When B4GaN4P [R3m] is calculated with PBE, the cell volume per atom is 8.2 Å³ per atom.
When Ga2AlAs3 [P3m1] is calculated with PBEsol, the cell volume per atom is 22.8 Å³ per atom.